Compound  Symmetry  Case  Theory  Surface energy [J/m2]
CuIn2  C2/m  (010) surface plane, d_slab = 3.5 Å  PET-OMAD-S (machine-learned potential)  0.75